DFT results

According to LDA, AlPt in P4/nmm (remark: doubtful: it includes the strain energy of another functional's geometry) has a relative energy E_rel (reference: P213 structure) of 107.5 meV atom⁻¹.